With HSE06 hybrid DFT, we obtain for the (110) surface of TiCo2Al3 (space group P4/mmm) (7.9 Å thick film) (remark: doubtful) a WF of 4.5 eV.
Calculations on the (110) surface of Au3Ag2 (space group P4/m) (13.5 Å thick film) with r2SCAN meta-GGA yield a WF of 4.5 eV.
Calculations on the (010) surface of NbNiGe (space group Pnma) (7.5 Å thick film) with r2SCAN+rVV10 yield a WF of 4.7 eV.
With r2SCAN meta-GGA, we obtain for the (010) surface of Sc3SiSe2 (space group C2/c) (17.2 Å thick film) a WF of 3.8 eV.
Calculations on the (11-20) surface of Pd5AgSn3 (space group P63/mcm) (7.9 Å film) with r2SCAN+rVV10 yield a WF of 4.6 eV.
With HISS, we obtain for the (110) surface of ZrAg2In (space group Fm-3m) (4.7 Å thick film) a WF of 3.9 eV.
With DFT (PBEsol), we obtain for a (110) film of Zr3RuO (about 9 Å thick (on the ordered crystal's own axes), with Sn for the outermost Zr) a WF of 4.3 eV.
With r2SCAN meta-GGA, we obtain for the (110) surface of Ti5Co4Al (space group P4/mmm) (8.1 Å film) (remark: doubtful) a WF of 4.2 eV.
With DFT (PBEsol), we obtain for a (110) thin film of MnFe2PdNi2 (ca. 7 Å thick, in the ordered crystal's own setting, outermost Mn sites occupied by Co) a WF of 4.7 eV.
With DFT (PBEsol), we obtain for the (11-20) surface of Ti2NAs (space group R3m) (7.8 Å film) a WF of 4.1 eV.
With vdW-DF-cx, we obtain for the (11-20) surface of La4N2O (space group R-3m) (7.2 Å film) a WF of 1.2 eV.
Calculations on a (101) thin film of MgSc4Ag (~13 Å thick) with HSE06 hybrid DFT yield a WF of 3.1 eV.
With HSE06 hybrid DFT, we obtain for a (110) thin film of Mg2Sc3Ni2 (ca. 11 Å thick, in the ordered crystal's own setting, outermost Mg sites occupied by Li) (remark: doubtful) a WF of 3.4 eV.
Calculations on the (100) surface of Ag3Zn4Al4 (space group P-1) (9.4 Å thick film) with DFT (PBEsol) yield a WF of 4.3 eV.
Calculations on the (110) surface of Ba8Pt3Pd2 (space group C2/m) (7.6 Å film) with BEEF-vdW (remark: doubtful: the differences between the cells may be largely numerical noise or rounding) yield a WF of 2.5 eV.
Calculations on the (110) surface of Ge5Te6 (space group C2/m) (5.8 Å thick film) with HSE06 hybrid DFT (remark: doubtful: this k-mesh is coarse for a metal) yield a WF of 4.9 eV.
With DFT-LDA, we obtain for the (100) surface of TaRh2 (space group Cmmm) (7.8 Å thick film) a WF of 4.6 eV.
With rMS-RPBEl, we obtain for a nanosheet of GeSeTe (space group P3m1) (thickness of 2 layers) (remark: doubtful) a WF of 5.1 eV.
Calculations on the (11-20) surface of YCo2Zn (space group R3m) (8.0 Å thick film) with HSE06 hybrid DFT (remark: doubtful) yield a WF of 3.9 eV.
Calculations on the (11-20) surface of Sc3HfSn2C2 (space group P3m1) (8.3 Å film) with HSE06 hybrid DFT yield a WF of 3.3 eV.
With r2SCAN meta-GGA, we obtain for the (110) surface of InSn2Sb (space group I-42d) (9.3 Å film) (remark: doubtful: the k-mesh, or the interpolation on it, may be too coarse) a WF of 4.2 eV.
Calculations on the (110) surface of Ca5Ag (space group P4/mmm) (10.6 Å thick film) with r2SCAN meta-GGA yield a WF of 2.8 eV.
With HSE06 hybrid DFT, we obtain for the (100) surface of SrAgZnSi2 (space group I-4m2) (8.5 Å film) (remark: doubtful) a WF of 3.6 eV.
Calculations on the (100) surface of ZrRh2 (space group Pnma) (11.1 Å thick film) with r2SCAN meta-GGA yield a WF of 3.8 eV.
With BLYP, we obtain for the (110) surface of RhNi3Al4 (space group P4/mmm) (10.2 Å film) a WF of 4.2 eV.
Calculations on the (10-10) surface of IrZnGa (space group P-62m) (14.4 Å thick film) with HSE06 hybrid DFT yield a WF of 4.6 eV.
Calculations on a (10-10) thin film of SrMgGa4 (ca. 12 Å thick, in the ordered crystal's own setting, outermost Ga sites occupied by Pb) with TM yield a WF of 3.9 eV.
With HSE06 hybrid DFT, we obtain for the (001) surface of Zr2PdSe6 (space group C2/m) (10.1 Å thick film) (remark: doubtful: this k-mesh is coarse for a metal) a WF of 6.5 eV.
Calculations on the (10-10) surface of Y3PTe2 (space group P-3m1) (7.1 Å film) with HSE06 hybrid DFT yield a WF of 3.6 eV.
Calculations on the (100) surface of Hf2TiSi2 (space group P4/mbm) (10.1 Å film) with HSE06 hybrid DFT yield a WF of 3.7 eV.
Calculations on a (001) thin film of Cr2ZrS4 (ca. 11 Å thick, in the ordered crystal's own setting, outermost S sites occupied by Te) with DFT-LDA yield a WF of 4.7 eV.
With HSE06 hybrid DFT, we obtain for the (110) surface of Sc2RuCo (space group P4/mmm) (11.1 Å thick film) a WF of 3.7 eV.